Calculated properties

Formula, System, Method, Remark, ¹⁷O quadrupole coupling constant (C_Q) [MHz]
"a-InGaZnO₄ (low density, 4.75 g/cc)", "O atom (bonded to 2 In and 2 Ga; 3.05 Å from the defect) at an O vacancy (charge 0; the missing O was bonded to 3 In; nearest metals In at 1.7 Å, In at 1.9 Å, In at 2.0 Å, Zn at 3.1 Å and Zn at 3.4 Å)", HSE06 on r²SCAN geometries, "such values missed their lab check; a learned potential made the glass; the sign means little, as η is near 1", 1.93